Simulation summary

Crystal & Space group & System & Theory & Remark & Result \\
\hline
Ti2Al3C4 & No. 194 & - & MACE-MPA-0 (machine-learned potential) & - & average volume per atom 10.9 Å³/atom \\
Hf2TiGeO8 & No. 3 & -1.5% strain applied along the [001] axis & r2SCAN & - & longest center-to-vertex distance in the Hf coordination polyhedron 2.105 Å; ⟨ε_⊥⟩ 0.508 % \\
MnAu & No. 221 & - & PBE & not the ground state & net magnetization 2.06 μB/atom \\
Ga2CS & No. 160 & +2% uniaxial deformation along [0001], cell otherwise fixed & PBE & - & average nearest-neighbour interatomic distance 2.092 Å; smallest first-neighbour distance of gallium 1.979 Å; longest center-to-vertex distance in the Ga coordination polyhedron 2.055 Å \\
GeSb2S4 & R3m & -1.5% biaxial strain in the (0001) plane & rev-vdW-DF2 & - & strain perpendicular to the (0001) plane 1.744 % \\
ZrReSi & P-62m & - & r2SCAN & - & average volume per atom 16.0 Å³/atom \\
Li2FeO2 & Immm & - & BLYP & - & calculated bandgap 0.00 eV \\
PdTe2 & P-3m1 & - & LDA & - & mean density of states in a window of roughly ±0.2 eV centred on E_F 0.477 states/eV per atom \\
Mg4SnN4 & No. 215 & - & PBEsol & - & compression modulus 118 GPa \\
ScTiCu2 & No. 25 & - & PW91 & - & mean density of states in a window of roughly ±0.2 eV centred on E_F 0.905 states/eV per atom; Fermi-surface average of v_F 1.989 10⁵ m/s \\
GeSi2O6 & No. 5 & +2% strain applied along the [001] axis & rigid-ion Morse (force field) & without LO-TO splitting & ω_max(Γ) 1052 cm^-1 \\
MnCo2Ni & No. 25 & - & MEAM (force field) & - & average volume per atom 11.3 Å³/atom \\